Simulation summary

the elementary step cyclo[CCCHCH(O)CHCH]* → cyclo[CCCCHCH(O)CH]* + H* on the Mo(110) surface was studied in r2SCAN+rVV10//rev-vdW-DF2 (remark: the same calculation in rev-vdW-DF2 missed its lab check), where its activation barrier from the adsorbed reactant equals 1.35 eV.
Within optB88-vdW//rev-vdW-DF2, the reaction Si(CH3)2(N(C(CH3)(NCH3))(CH3))* → Me-amd* + Si(CH3)2* on Ru(0001) (Me-amd: N,N'-dimethylacetamidinate) (remark: the same calculation in rev-vdW-DF2 missed its lab check) is found to have an activation barrier from the adsorbed reactant of 0.37 eV.
the reaction Rh(CH3C(O)CHC(CH2)O)(acac)2* → Rh(acac)2* + CH3C(O)CHC(CH2)O* on Rh(111) precovered with 15.9 Si per nm² (1.57 nm² cell, acac: acetylacetonate) was studied in optB88-vdW//rev-vdW-DF2 (remark: the same calculation in rev-vdW-DF2 missed its lab check on clean surfaces' barriers; the saddle has no imaginary mode on a rigid slab; the saddle is mainly another motion than the bond's breaking), where its activation barrier from the adsorbed reactant equals 0.10 eV and its reverse activation barrier from the separately adsorbed products equals 1.97 eV.
the reaction CH3C(CH3)NCCH2* → CH3C(CH3)NC* + CH2* on Ni/Si-terminated NiSi(111) was studied in r2SCAN+rVV10//rev-vdW-DF2 (remark: the same calculation in rev-vdW-DF2 missed its lab check), where its activation barrier from the adsorbed reactant equals 0.75 eV.